Simulation summary

Q: What does r2SCAN give for a freestanding 0.94-nm-thick (110)-oriented thin film of Rh (space group Fm-3m, #225) (7 monolayers, 300 K, transport along [1-10], projected onto atomic spheres) (remark: magnetic here, unlike the bulk, perhaps spuriously; functionals differ widely on its moments; another spin state competes)?
A: The relative contribution of atomic layer 1 from the top to the ballistic conductance is 14.3 %, the relative contribution of atomic layer 2 from the top to the ballistic conductance is 14.2 %, the relative contribution of atomic layer 3 from the top to the ballistic conductance is 13.5 % and the relative contribution of atomic layer 4 from the top to the ballistic conductance is 16.0 %.

Task: estimate the transition-state theory on r²SCAN+rVV10 result for the reaction [C5H7O2]* + Mo(PhEt)2 → [C5H7O2]Mo(PhEt)* + PhEt (Mo(PhEt)2 = bis(ethylbenzene)molybdenum) at a full inhibitor layer of acetylacetone (enol) (bound by Hacac → C5H7O2* + ½ H2; 2.7 per nm²) on pristine W(110) (cell footprint 1.48 nm², gas pressure set to 10 Pa) (remark: not checked against measurements; from a constrained structure, not a true saddle; the constraint may raise the top; with estimated vibrations).
Answer: log10(r<sub>net</sub> / s⁻¹) per site at 150 °C, competing reactions neglected -35.0, log10(r<sub>net</sub> / s⁻¹) per site at 250 °C, competing reactions neglected -28.9 and log10(r<sub>net</sub> / s⁻¹) per site at 350 °C, competing reactions neglected -24.7

Q: What does r2SCAN give for In migration by the interstitial mechanism in HfO2 (space group Pca21) (path: the lowest for long-range travel along one line, charge +3) (remark: depends on the cell's size; not checked against measurements)?
A: The diffusion barrier at -1.5% volume change under isotropic (hydrostatic) strain is 2.438 eV, the diffusion barrier at +1.5% volume change under isotropic (hydrostatic) strain is 2.390 eV, the activation energy for migration under +2% biaxial strain in the (001) plane is 2.370 eV, the diffusion barrier under uniaxial [100] loading, strain -1% is 2.443 eV and the diffusion barrier under uniaxial [100] loading, strain +1% is 2.373 eV.

Task: estimate the RPBE + Boltzmann transport result for ThCr2Si2-type Ir<sub>2</sub>Si<sub>2</sub>Y (remark: the same calculation in r2SCAN missed its lab check).
Answer: electrical resistivity due to phonon scattering at 373 K, current along a 34.9 μΩ·cm, ρ<sub>c</sub>(373 K), phonon-limited 15.5 μΩ·cm and directionally averaged electron-phonon resistivity at 373 K 24.6 μΩ·cm